Computed values

Task: estimate the PBEsol on r²SCAN+rVV10 geometries result for an unsupported 6-cation-layer (111) slab cleaved from ferroelectric o-ZrO2 (Pca21) (polar axis c, 1 × (OH⁻ on +P face, H⁺ on −P face) per 46 Å² cell, 2 Y on Zr sites and 1 O vacancy per cell, dopants in the outermost cation plane on the negative side) (remark: the same calculation in r2SCAN+rVV10 missed its lab check; includes a lasting rearrangement of the host).
Answer: Y seg. energy vs. mid-slab position (favourable when negative) -0.598 eV per Y

Task: estimate the r²SCAN+rVV10 result for polar orthorhombic (Pca21) HfO2 with Sn on 6.25% of the cation sites ((111) film at -2% biaxial strain, one quasi-random Hf30Sn2O64 cell, uniform polarization reversal with oxygen crossing the cation planes, through Pbcm).
Answer: average relative displacement of anions and cations on polarization reversal 0.663 angstrom and average dynamical charge per anion along the switching path -2.05 e

Q: What does r2SCAN give for Co diffusion along the Σ17 (410)[001] symmetric tilt grain boundary in fcc Cu (remark: this method missed its lab check)?
A: The Em of the Co–vacancy complex on Cu sites, ∥ [001] is 0.79 eV, the Em of the Co–vacancy complex on Cu sites, ∥ [1-40] is 0.90 eV and the migration energy of the Co interstitial or interstitialcy along [001] is 0.28 eV.

Q: What does HSE06-D3(BJ)//r²SCAN+rVV10 give for the reaction GaCl3(g) → GaCl2* + Cl* (dissociative adsorption; GaCl2 goes to the N rest atom and Cl to the Al adatom) at an adatom and the nearest rest atom (bare Al and bare N) on clean AlN(000-1)-2×2 with Al adatoms (1.00 nm² cell) (remark: r2SCAN+rVV10 missed its lab check on barriers; its electronic state is in doubt; other bonds change too)?
A: The reverse activation energy is 0.42 eV.

Q: What does LAK on r²SCAN geometries give for an O atom (bonded to 2 Ga and 1 Zn; 3.09 Å from the defect) at interstitial H (charge +1; as a hydroxyl; nearest metals Ga at 2.3 Å, Ga at 2.3 Å, Zn at 2.4 Å, Ga at 2.7 Å and Zn at 3.0 Å) in amorphous Ga-Zn-O with Ga:Zn = 1:1 (remark: such values missed their lab check; a learned potential made the glass; includes a lasting rearrangement of the glass)?
A: The ¹⁷O quadrupole coupling C_Q (eQV_zz/h) is 5.05 MHz.

Q: What does HSE06 on r²SCAN geometries give for a Ga atom (neighbours O at 1.90, 1.91, 1.97 and 2.08 Å; H at 1.59 Å; nearest metal Ga at 2.90 Å; 1.59 Å from the defect) at an O vacancy holding two H (charge +2; as one H on metal and a hydroxyl; the missing O was bonded to 2 Ga and 1 Zn; nearest metals Ga at 1.9 Å, Ga at 1.9 Å, Ga at 2.9 Å, Zn at 3.0 Å and Zn at 3.3 Å) in amorphous Ga-Zn-O with Ga:Zn = 1:2 (remark: such values missed their lab check; a learned potential made the glass)?
A: The ⁷¹Ga QCC (C_Q) is 17.1 MHz and the quadrupole asymmetry parameter η is 0.86.

Task: estimate the ωB97X-D3(BJ) result for the gas-phase AlH(CH3)Cl···AlH3 adduct formed prior to ligand exchange to AlH2Cl and AlH2(CH3) (spin-zero state).
Answer: entropy relative to the separated reactants at 298 K and 1 bar -152.7 J/(mol K), length of the additional Al–Al bond between the two reactants 2.58 angstrom, Mayer bond index of the additional Al–Al bond between the reactant fragments 0.37, r(H–Al) for the extra bond linking the two reactants 1.73 angstrom, H–Al Mayer BO (additional inter-reactant bond) 0.47 and Hirshfeld group charge Q of the atoms originating from the first reactant 0.00 e

Q: What does PW6B95-D3(BJ)//ωB97X-D3(BJ) give for an intermediate of the gas-phase ligand exchange PtH(MeCp)(CH3)2 + AlH3 → PtH2(MeCp)(CH3) + AlH2(CH3) (singlet state, after bond formation but before bond cleavage) (remark: not checked against measurements; a run didn't converge)?
A: The enthalpy change from the free reactants at 298 K is -31.9 kJ mol⁻¹.

Task: estimate the PBEsol ΔSCF on HSE06 geometries result for a Hf atom (bonded to 6 O at 1.97 to 2.19 Å; 2.7 Å from the defect's centre; 1.7 Å into the monoclinic HfO2 from the interface) at interstitial H (charge +1; 0.2 Å into the monoclinic HfO2 from the interface) in a stack of monoclinic-phase (001) HfO2 on top of a-SiO2 (remark: atoms' shifts narrowly missed their lab check; one small model of the interface; the frozen core made Hf's shifts 21% too large in test molecules).
Answer: Hf 4f core-electron binding energy (CEBE) minus its mean inside the monoclinic HfO2 without the defect 0.41 eV, Hf 4f ΔBE, initial-state part (ref. mean line inside defect-free m-HfO2) 0.24 eV and total minus initial-state Hf 4f binding-energy shift, both referenced to the average inside monoclinic HfO2 without the defect 0.17 eV

Task: estimate the binary-encounter-Bethe (BEB) theory on Hartree-Fock orbitals with an ωB97M-V threshold result for gaseous BrF (name: bromine monofluoride) (remark: this method missed its lab check).
Answer: total electron-impact ionization cross section at the peak 4.71 Å²

Task: estimate the HSE06 on r²SCAN geometries result for an O atom (bonded to 2 In and 1 Ga at 1.83 to 2.14 Å) in amorphous InGaZnO_x (In/Ga/Zn molar ratio 1/4/1) (defect-free quenched configuration #7) (remark: such values missed their lab check; a learned potential made the glass).
Answer: ¹⁷O quadrupole coupling C_Q (eQV_zz/h) 5.79 MHz

Task: estimate the r²SCAN+rVV10 result for the reaction O-H* + SiHMe(OEt)2 → O-SiHMe(OEt)* + EtOH (first ligand exchange) on hydroxylated α-Al2O3(0001) with 15.3 bridging OH per nm² (simulation box cross-sectional area: 1.37 nm2).
Answer: ΔZPE (adsorbed reactants → transition state) -0.12 eV, vibrational zero-point contribution to the saddle-point energy relative to the reactants at infinite separation -0.10 eV, zero-point correction to the adsorption energy of the unreacted molecule 0.01 eV and vibrational zero-point energy of the separated products relative to the separated reactants 0.00 eV

Q: What does PBEsol (partly with r²SCAN force constants) + T-matrix and Boltzmann transport give for oxygen-site hydrogen in baddeleyite (ZrO2) (orientation average for 1×10²⁰ defects per cm³ of charge -1 on 3-coordinated O sites, excluding phonon scattering by free carriers) (remark: the same calculation in r2SCAN missed its lab check on dopants that give free carriers; the defect's scattering is probably a little low; the change in the bonds probably reaches beyond the atoms calculated; the host's anharmonic force constants fit less well than usual; rough, as an atom is too loosely held to be harmonic; sensitive to a small gap between the defect's levels)?
A: The κ_lat at 300 K with boundary scattering (L = 20 nm) is 4.54 W/m-K, the κ_lat at 300 K with boundary scattering (L = 100 nm) is 6.43 W/m-K and the κ_lat at 300 K with boundary scattering (L = 1000 nm) is 8.36 W/m-K.

Q: What does PBEsol on HSE06 geometries give for Br on O's site in bixbyite In2O3 in Ia-3 (charge +2, spin 1/2, about C1 symmetry, nucleus: In with 5 O at 2.06 to 2.22 Å and 1 Br at 2.97 Å, 5.12 Å from the atom with the most spin)?
A: The ¹¹⁵In nuclear quadrupole coupling constant is 147 MHz and the net unpaired spin inside the atomic Voronoi polyhedron is 0.006 electrons.

Q: What does HSE06 on r²SCAN geometries give for an O atom (bonded to 2 In and 1 Ga at 1.92 to 2.17 Å) in amorphous In-Ga-O with In:Ga = 3:1 (defect-free quenched configuration #5) (remark: such values missed their lab check; a learned potential made the glass)?
A: The ¹⁷O quadrupole coupling C_Q (eQV_zz/h) is 3.08 MHz.

Q: What does r²SCAN+rVV10 give for a C atom (in C2H6N; bonded to 3 H and N; one of 2 alike) of the adsorbed product of the step ZrCp(NMe2)3 → Zr(C5H5)(NMe2)2* + NMe2* on bare (-111) surface of monoclinic HfO2 (adsorption density 0.76 nm⁻²) (remark: the product may have lower forms)?
A: The r(C-H) is 1.10 angstrom, the r(C-N) is 1.44 angstrom and the Δz above the uppermost heavy atom of the adsorbate-free surface is 2.1 angstrom.

Q: What does r²SCAN+rVV10 give for Hf(NMe2)4 adsorbed on β-Si3N4(0001) with 6.0 Cl and 6.0 NH per nm² (coverage 0.67 per nm², intact) (remark: not checked against measurements)?
A: The electronic adsorption energy ΔE_ads, exothermic negative is -0.58 eV.

Task: estimate the PBEsol ΔSCF on r²SCAN+rVV10 geometries result for a C atom (bonded to O and Ru, and to 3 Co of the surface; one of 2 alike) of intact adsorbed tricarbonyl(1,3-cyclohexadiene)ruthenium on bare Co(0001) surface (adsorption density 1.19 nm⁻²) (remark: its lab check passed, but had no case like this).
Answer: C 1s binding energy (referenced to the Fermi level, calibrated to one measured line) 285.45 eV

Q: What does optB88-vdW//rev-vdW-DF2 give for CH3NC(CH2)NCH3* → CH3NCNCH3* + CH2* on Cl-precovered, Si-terminated CoSi2(111) (5.4 Cl/nm²) (slab area 1.12 × 10⁻¹⁴ cm² per cell) (remark: the same calculation in rev-vdW-DF2 missed its lab check on clean surfaces' barriers; the surface itself rearranges; the layer rearranges into a lower form than its reference; the layer has a lower arrangement that the search missed; counts from the reactant's rearranged layer; the barrier may be too low, as DFT didn't follow the whole path)?
A: The reaction barrier measured from the adsorbed reactant is 1.02 eV and the transition-state energy relative to the separately adsorbed products is 1.05 eV.

Task: estimate the r²SCAN-D4//rev-vdW-DF2 result for solid Nb(C5H15N2Si)(NtBu)(NMe2)2 (C5H15N2Si has SMILES CN(C)[N-][Si](C)(C)C) (hypothetical molecular crystal isostructural with its tantalum counterpart, space group P21/c, 8 formula units per primitive cell) (remark: the same calculation in rev-vdW-DF2 missed its lab check on differences between like compounds).
Answer: vibrationless sublimation energy Δ_subE at 0 K 100.7 kJ mol⁻¹, enthalpy of sublimation at 298 K, estimated as the static sublimation energy minus 2RT 95.8 kJ mol⁻¹ and D4 dispersion correction to the static sublimation energy 71.1 kJ mol⁻¹

Q: What does HSE06 give for oxygen-site chlorine complexed with a vacancy on the oxygen sublattice in bixbyite Y2O3 (in the lowest-lying minimum on its diffusion path) (remark: a rival form or path lies close; not checked against measurements)?
A: The lowest principal elastic dipole moment at charge +1 and EF = Ev (positive sign: defect expands the lattice) is 6.6 eV, the intermediate principal value of the elastic dipole tensor (positive = expansive) for charge state +1, Fermi level at the VBM is 12.2 eV and the largest principal value of the elastic dipole tensor in charge state +1 with the Fermi level at the VBM (positive for lattice expansion) is 20.9 eV.

Q: What does rev-vdW-DF2 give for the band of the Si-O stretch of OH bonded to Hf and Si (one mode per cell) at the reacting site before the step Hf-O-H* + SiMe3(NMe2) → Hf-O-SiMe3* + HNMe2 (earlier: HfCl4 binds at O-H and loses Cl as HCl, then H2O replaces the grafted group's Cl with OH, releasing HCl (three times)) on SiO2(101) (α-cristobalite, 4.9 single silanols/nm²) (computational cell 1.6 nm² in area)?
A: The ⟨d⟩ of the stretching bonds is 1.682 angstrom.

Task: estimate the optB88-vdW//rev-vdW-DF2 result for Ru(C6H6)(chd)* → Ru(cyclo[CCHCHCHCHCH])(chd)* + H* on Ru(10-15) with 5.9 NH/nm² preadsorbed (1.69 nm² cell, chd: 1,3-cyclohexadiene) (remark: the same calculation in rev-vdW-DF2 missed its lab check on clean surfaces' barriers; the layer rearranges into a higher form than its reference, and a lower one may exist; the search may have missed a lower arrangement of the layer).
Answer: reaction barrier measured from the adsorbed reactant 0.66 eV, transition-state energy referenced to the vapor-phase reactant -1.45 eV and transition-state energy relative to that on the clean surface, both referenced to the gas phase 2.06 eV

Task: estimate the HSE06 result for a missing oxygen atom with 2 added hydrogen atoms near the GaN(0001)/Al2O3 interface (interface 1 between GaN (Ga face, (0001)) and amorphous Al2O3, 1.1 Å into the Al2O3) (remark: one site in one model; includes a wider rearrangement of the stack; a lower structure may be missing; the passivant doesn't stay bonded at the defect; not checked against measurements).
Answer: dissociation energy into 2 free H atoms, Fermi level at the VBM of GaN 6.68 eV

Task: estimate the r2SCAN result for a Si dangling bond (backed by three N) with B in place of the Si near the interface of Si3N4 on the polar faces of GaN (1.0 Å into the amorphous Si3N4 from interface 2, the N face, (000-1), of GaN against Si3N4) (remark: one site in one model; shallow levels aren't counted).
Answer: lowest-energy charge state over the entire GaN bandgap 0.00 e

Q: What does rev-vdW-DF2 give for Al(CH3CH(CH2)CH3)3 adsorbed on Al/Ni-terminated NiAl(110) precovered with 1.2 iPr-dad per nm² (1.64 nm² cell, iPr-dad: 1,4-diisopropyl-1,4-diazabutadiene)?
A: The Bader charge on the adsorbate (net) is -0.09 e, the work function shift upon adsorption is 0.03 eV and the highest unscaled harmonic adsorbate frequency ω_max is 3001 cm-1.

Q: What does ωB97M-V/C-PCM//B3LYP-D4 give for the aqueous cleavage of the Si-Si bond of SiH(SiH3)2-SiH3 (a cluster model of silicon) by HF2⁻ (2 further explicit waters, etchant at 1 mol/L, associative path) (remark: this method missed its lab check)?
A: The Gibbs free energy of association of the separated reactants into the reactant complex at 25 °C is 35.3 kJ mol⁻¹, the Gibbs free energy of the first transition state (Si-F bond formation) relative to the separated reactants at 25 °C is 73.2 kJ mol⁻¹, the Gibbs energy change from the separated reactants to the first intermediate (adduct) at 25 °C is 65.1 kJ mol⁻¹, the Gibbs free energy of TS2 (Si–Si bond cleavage) relative to the separated reactants at 25 °C is 105.4 kJ mol⁻¹, the G_rel of intermediate 2 after bond scission and attachment of a new group to the center (25 °C, reference: separated reactants) is 103.7 kJ mol⁻¹ and the ΔG(TS3, H transfer) vs. separated reactants at 25 °C is 108.6 kJ mol⁻¹.

Q: What does r2SCAN give for silicon-site lanthanum in TiSi2 in Cmcm, #63 (lowest-energy inequivalent site) (remark: not checked against measurements)?
A: The defect formation energy of dissolved La, chemical potentials fixed by bulk La and bulk Si is 4.00 eV.

Task: estimate the DD-PBE0 on HSE06 geometries result for a substitutional hafnium impurity in cubic diamond (C) (charge -1, spin 1/2, about D2d symmetry, nucleus: C with 4 C at 1.53 to 1.55 Å, 4.38 Å from the atom with the most spin, mean of 8 alike).
Answer: ¹³C Fermi contact term a 9.89 MHz, ¹³C anisotropic hyperfine parameter b (A∥ = a + 2b) 0.28 MHz and net unpaired spin inside the atomic Voronoi polyhedron 0.003 electrons

Q: What does RPBE on r²SCAN geometries give for substitutional Y on the W site in amorphous W50Si20N30 (averaged over the different sites) (remark: not checked against measurements; a learned potential made the glass; the glass settled further at some sites; some hops differ from the host atom's; sites were chosen for an easy hop of the host's atom)?
A: The binding energy with an adjacent tungsten vacancy, positive when binding is favorable is 1.37 eV.

Q: What does r²SCAN on HSE06 geometries give for a substitutional gold impurity complexed with an interstitial vanadium atom in diamond cubic Si (charge 0, spin 1, about C3v symmetry, nucleus: Au with 4 Si at 2.34 to 2.44 Å and 1 V at 2.58 Å, part of the defect, 2.58 Å from the atom with the most spin) (remark: transition-metal guests' couplings missed their lab check)?
A: The ¹⁹⁷Au isotropic hyperfine coupling constant is -13.9 MHz and the b(¹⁹⁷Au) (A∥ = A_iso + 2b) is -1.05 MHz.

Q: What does r²SCAN+rVV10//rev-vdW-DF2 give for the reaction Mo((CH3)3CN)2(N(CH3)2)2* → Mo(CH3C(CH2)(CH3)N)((CH3)3CN)(N(CH3)2)2* + H* on Si-terminated tetragonal MoSi2(112) precovered with 1.8 (CH3)3CN per nm² (1.65 nm² cell) (remark: the same calculation in rev-vdW-DF2 missed its lab check on clean surfaces' barriers; the surface itself rearranges; it binds differently on the clean surface)?
A: The transition-state energy relative to that on the clean surface, both referenced to the gas phase is 1.55 eV.